With RPBE against the same mixture, we obtain for ReTa₃S₆ in P6₃22 (compare: mixture) an energy above the competing-phase mixture (RPBE) of 86 meV atom⁻¹.